Computed values

Within DFT-PBEsol, Ta diffusion along the coincidence interface of Mo(001) with TiN(001) (matched at 8:9 surface cells, rotated by 45°, TiN strained by -0.7% and -0.7%) (remark: the same calculation in r2SCAN missed its lab check; an idealized interface) is found to have a sum of migration energy along [010] and any defect formation energy of 2.82 eV and a sum of migration energy along [-100] and any defect formation energy of 2.82 eV.